ωB97X-D3(BJ) gives the product complex (PC) for the ligand exchange InH$_{2}$(CH$_{3}$)(g) + AlH$_{3}$(g) → InH$_{3}$(g) + AlH$_{2}$(CH$_{3}$)(g) (total electron spin 0) a H-Al Mayer bond order (additional bond between the two reactants) of 0.54 and a total Hirshfeld charge on the first reactant's atoms of 0.02 e.